Calculated properties

formula	symmetry	method	formation energy [eV atom⁻¹]
Al4ZnNi8Mn3	P4/mmm, tetragonal	r2SCAN	-0.48